Within r²SCAN+rVV10, the band of the bend of OH bonded to three La (mixed with the bend of OH bonded to two La; the 3rd highest in wavenumber of 3 such; 5 modes per cell) at the reacting site before the step O-H* + MoO2Cl2 → O-MoO2Cl* + HCl on hydroxylated hexagonal La2O3(0001), with 10.0 OH per nm² (1.2 nm² cell) (remark: not checked against measurements; one of several forms of this termination; less sure, as it couples to atoms that were held) is found to have an IR intensity per cell from the dynamic dipole normal to the surface of 21 km/mol.
the gas-phase ligand exchange Ni(tmeda)Cl2 + SiH3N(CH3)2 → Ni(N(CH3)2)(tmeda)Cl + SiH3Cl (tmeda: tetramethylethylenediamine) was studied in PW6B95-D3(BJ)//ωB97X-D3(BJ) (remark: not checked against measurements), where its molar reaction enthalpy ΔrH at T = 298 K equals 106.8 kJ mol⁻¹.